First-principles data

[HSE06 hybrid DFT] GaN, Al_Ga-V_Ga pair, charge -1, spin 1, about C1 symmetry, nucleus: Ga with 4 N at 1.92 to 1.95 Å, 1.93 Å from the atom with the most spin (remark: the isotropic part lacks core polarization): smallest-magnitude principal value of the ⁶⁹Ga hyperfine tensor = -45.0 MHz, gallium-69 hyperfine parameter along the principal axis of second-strongest coupling = -48.7 MHz, ⁶⁹Ga principal hyperfine coupling constant (largest in magnitude) = -50.2 MHz